Computed values

Within PBEsol, Sr(SCN)$_2$ (No. 15) is found to have a shear elastic modulus of 14 GPa and an elastic modulus of 37 GPa.
MgAg3In3 (R3m) was studied in r2SCAN, where its atomic volume equals 21.2 Å^3/atom.